Simulation summary

## *HCHO → *CH$_2$ + *O on Mo(110) predosed with fluorine to 10.7 atoms nm⁻², simulation cell of 1.12 nm² in the surface plane
optB88-vdW//rev-vdW-DF2 results
remark: the same calculation in rev-vdW-DF2 missed its lab check on clean surfaces' barriers; the layer has a lower arrangement that the search missed; the layer rearranges into a higher form than its reference, and a lower one may exist
transition-state destabilization relative to the clean surface, both energies referenced to the gas (positive = less stable): 0.38 eV

## reaction Rh(C2H4)2(acac)* → Rh(C2H4)2* + acac* on Rh(111) precovered with 11.4 Al per nm², 1.57 nm² cell, acac: acetylacetonate
RPBE//rev-vdW-DF2 results
remark: the layer has a lower arrangement that the search missed; the surface itself rearranges; the search may have missed a lower arrangement of the layer; the clean surface's value is doubtful; it binds differently on the clean surface
transition-state destabilization relative to the clean surface, both energies referenced to the gas (positive = less stable): -2.75 eV

## surface reaction H$_2$(ads) + F(ads) → HF(ads) + H(ads) on Ru(0001) bearing 11.8 preadsorbed F per nm², simulation cell of 1.02 nm² in the surface plane
r²SCAN+rVV10//rev-vdW-DF2 results
remark: the same calculation in rev-vdW-DF2 missed its lab check on clean surfaces' barriers; it binds differently on the clean surface
transition-state destabilization relative to the clean surface, both energies referenced to the gas (positive = less stable): 1.61 eV